First-principles data

C6Hf5Ta, (010)-oriented slab, thickness ≈ 15 Å, indexed as {110} in the underlying cubic cell, Ge substituted for the outermost C by HISS -> work function 5.01 eV
BaAu3Ge, (100) film, about 12 Å thick (on the ordered crystal's own axes), with Cu for the outermost Au by hybrid DFT (HSE06) -> work function 3.26 eV
CuNbPt (P-6m2), (11-20)-oriented surface, thickness t = 8.6 Å by hybrid DFT (HSE06) -> work function 4.66 eV
CoMoNb2 (Fm-3m), (110)-oriented surface, thickness t = 8.8 Å by optPBE-vdW -> work function 4.63 eV